## barium zirconium oxide BaZrO2 (#160), uniaxial [0001] strain of -3%, laterally clamped
PBE results
⟨d_NN⟩: 2.175 Å
shortest Ba nearest-neighbour distance: 2.620 Å
longest Ba bond length in the first coordination shell: 2.620 Å

## YLuSi2O7 (#5), at the lattice parameters of LuInSi2O7
PBE results
⟨d_NN⟩: 1.743 Å
mean distance between the yttrium site and the 6 closest atoms: 2.252 Å

## rock-salt InAs (Fm-3m), +1.6% uniaxial strain along [110], other dimensions held
PBEsol results
⟨d_NN⟩: 2.827 Å
shortest In nearest-neighbour distance: 2.827 Å
longest In bond length in the first coordination shell: 2.850 Å

## Ag3Cu3Sn2 intermetallic (#25), -1.5% (001) biaxial strain, out-of-plane dimension fixed
PBEsol results
⟨d_NN⟩: 2.718 Å
shortest Cu nearest-neighbour distance: 2.681 Å
longest Cu bond length in the first coordination shell: 2.996 Å

## Ca2N (R-3m), on the lattice of Sr2N
PBEsol results
⟨d_NN⟩: 2.506 Å
mean distance between the calcium site and the 3 closest atoms: 2.506 Å

## tiemannite (HgSe), +2.4% (111) biaxial strain, out-of-plane dimension fixed
PBE results
⟨d_NN⟩: 2.740 Å
shortest Hg nearest-neighbour distance: 2.740 Å
longest Hg bond length in the first coordination shell: 2.759 Å

## K2ZrWO6 (P4/mmm), -2.4% biaxial strain in the (100) plane, other dimensions held
PBEsol results
⟨d_NN⟩: 2.093 Å
shortest O nearest-neighbour distance: 1.847 Å
longest O bond length in the first coordination shell: 2.010 Å

## scandium niobium oxide ScNbO4 (#115), at the lattice parameters of YNbO4
PBEsol results
⟨d_NN⟩: 2.018 Å
mean distance between the scandium site and the 4 closest atoms: 2.064 Å

## ordered WS0.5Se1.5 (#12), sheared by +4.5% between the [010] and [100] axes
r2SCAN+D3(BJ) results
⟨d_NN⟩: 2.465 Å
shortest W nearest-neighbour distance: 2.404 Å
longest W bond length in the first coordination shell: 2.538 Å

## ordered TiPtS0.5Se3.5 (#156), sheared by +3.6% between the [1-100] and [11-20] axes
PBE+D3(BJ) results
⟨d_NN⟩: 2.504 Å
shortest S nearest-neighbour distance: 2.439 Å
longest S bond length in the first coordination shell: 2.466 Å

## Hg3Zn3SeTe5 (#156), +1.5% (0001) biaxial strain, out-of-plane dimension fixed
r²SCAN results
⟨d_NN⟩: 2.701 Å
shortest Hg nearest-neighbour distance: 2.685 Å
longest Hg bond length in the first coordination shell: 2.834 Å

## tungsten nitride WN2 (#187), uniaxial [1-100] strain of +2%, laterally clamped
PBEsol results
⟨d_NN⟩: 1.641 Å
shortest N nearest-neighbour distance: 1.417 Å
longest N bond length in the first coordination shell: 1.417 Å

## HfTiSO (#156), at the lattice parameters of HfZrSO
PBEsol results
⟨d_NN⟩: 2.403 Å
mean distance between the titanium site and the 6 closest atoms: 2.421 Å

## tin bismuth niobium oxide Sn2BiNbO6, free-standing 2D crystal, +0.8% in-plane biaxial strain
r²SCAN results
⟨d_NN⟩: 2.073 Å
thickness between the outermost atoms: 4.354 Å
shortest Sn nearest-neighbour distance: 2.161 Å
longest Sn bond length in the first coordination shell: 2.161 Å

## calcite-type ScBO3, sheared by +3.6% between the [0001] and [1-100] axes
PBEsol results
⟨d_NN⟩: 1.527 Å
shortest O nearest-neighbour distance: 1.384 Å
longest O bond length in the first coordination shell: 1.384 Å

## Ba2NdSbO6 (#148), uniaxial [0001] strain of -3.6%, laterally clamped
PBEsol results
remark: doubtful: the cells may be in different spin or electronic states, so their differences needn't come from the stated change
⟨d_NN⟩: 2.189 Å
shortest Ba nearest-neighbour distance: 2.763 Å
longest Ba bond length in the first coordination shell: 3.296 Å

## TiMn2 Laves phase, at the lattice parameters of HfMn2
LDA results
⟨d_NN⟩: 2.496 Å
mean distance between the titanium site and the 16 closest atoms: 2.846 Å

## yttrium chloride YCl3, free-standing 2D crystal, -1.5% in-plane biaxial strain
PBE results
⟨d_NN⟩: 2.648 Å
thickness between the outermost atoms: 3.013 Å
shortest Cl nearest-neighbour distance: 2.648 Å
longest Cl bond length in the first coordination shell: 2.648 Å

## Ge3TiO8 (#10), at the lattice parameters of Ge3HfO8
r²SCAN results
⟨d_NN⟩: 1.928 Å
mean distance between the titanium site and the 6 closest atoms: 1.979 Å

## potassium molybdenum sulfide KMo3S3 (#176), -1.5% (0001) biaxial strain, out-of-plane dimension fixed
PBEsol results
⟨d_NN⟩: 2.576 Å
shortest S nearest-neighbour distance: 2.455 Å
longest S bond length in the first coordination shell: 2.562 Å

## ruthenium nitride Ru2N (#166), sheared by +3.6% between the [0001] and [1-100] axes
r²SCAN results
⟨d_NN⟩: 2.088 Å
shortest Ru nearest-neighbour distance: 2.088 Å
longest Ru bond length in the first coordination shell: 2.140 Å

## ordered GaP0.8As0.2 (#44), at the lattice parameters of In5P4As
PBE results
⟨d_NN⟩: 2.581 Å
mean distance between the gallium site and the 4 closest atoms: 2.600 Å

## shandite-type Ni3Pb2Se2 (R-3m), +1.5% biaxial strain in the (10-10) plane, other dimensions held
PBEsol results
⟨d_NN⟩: 2.447 Å
shortest Ni nearest-neighbour distance: 2.287 Å
longest Ni bond length in the first coordination shell: 2.289 Å

## ordered VS1.75Se0.25 (#160), at the lattice parameters of Hf4S7Se
PBE results
⟨d_NN⟩: 2.334 Å
mean distance between the vanadium site and the 6 closest atoms: 2.493 Å

## RhCo11 intermetallic (#25), +4.5% (100) biaxial strain, out-of-plane dimension fixed
PBEsol results
⟨d_NN⟩: 2.495 Å
shortest Rh nearest-neighbour distance: 2.495 Å
longest Rh bond length in the first coordination shell: 2.613 Å

## manganese selenide MnSe (#194), +3.6% (11-20) biaxial strain, out-of-plane dimension fixed
PBEsol results
remark: not the ground state
⟨d_NN⟩: 2.640 Å
shortest Se nearest-neighbour distance: 2.640 Å
longest Se bond length in the first coordination shell: 2.683 Å

## zinc indium selenide ZnIn2Se4 (#39), +2.4% (001) biaxial strain, out-of-plane dimension fixed
PBEsol results
⟨d_NN⟩: 2.538 Å
shortest Se nearest-neighbour distance: 2.467 Å
longest Se bond length in the first coordination shell: 2.665 Å

## SnS, sheet
r²SCAN results
⟨d_NN⟩: 2.576 Å
thickness between the outermost atoms: 2.938 Å
lattice parameter a: 3.942 Å
length of lattice vector b: 4.498 Å
mean distance between the tin site and the 3 closest atoms: 2.629 Å

## InPN2 (#156), at the lattice parameters of InBN2
PBE results
⟨d_NN⟩: 1.787 Å
avg. 1NN shell distance (P site): 1.618 Å

## magnesium iron oxide MgFeO2 (#47), +1% (001) biaxial strain, out-of-plane dimension fixed
PBE results
⟨d_NN⟩: 2.142 Å
shortest O nearest-neighbour distance: 2.142 Å
longest O bond length in the first coordination shell: 2.167 Å

## aluminum gallium phosphide Al5GaP6 (#157), at the lattice parameters of Al5GaAs6
PBE results
⟨d_NN⟩: 2.476 Å
mean distance between the phosphorus site and the 4 closest atoms: 2.482 Å

## ordered Sn0.125Si0.375Ge0.5 (#121), sheared by +3.6% between the [001] and [110] axes
PBEsol results
⟨d_NN⟩: 2.417 Å
shortest Sn nearest-neighbour distance: 2.589 Å
longest Sn bond length in the first coordination shell: 2.622 Å